Computed values

non-crystalline HfO2 with 6.7 surface OH groups per square nanometer, tetrakis(tert-butoxo)hafnium adsorbed on a full inhibitor layer of butylphosphonic acid (bound by BuPO3H2 + OH* → PC4H10O3* + H2O; 3.3 per nm²), 1.19 nm² periodic slab, gas held at 10 Pa | transition-state theory on optB88-vdW//r2SCAN+rVV10 (remark: not checked against measurements; crowded by its periodic images; one patch of a glass that a learned potential made; with estimated vibrations) | log10 of the equilibrium fractional coverage by the intact molecule, ignoring reactions (250 °C) -4.4
non-crystalline SiO2 with 4.1 surface OH groups per square nanometer, bis(ethylbenzene)molybdenum adsorbed on a full inhibitor layer of (dimethylamino)trimethylsilane (bound by SiMe3(NMe2) + H* → SiC3H9* + C2H7N; 2.8 per nm²), 1.45 nm² periodic slab, gas held at 10 Pa | transition-state theory on optB88-vdW//r2SCAN+rVV10 (remark: not checked against measurements; one patch of a glass that a learned potential made; the slab has a lower form; with estimated vibrations) | log10 of the equilibrium fractional coverage by the intact molecule, ignoring reactions (250 °C) -6.0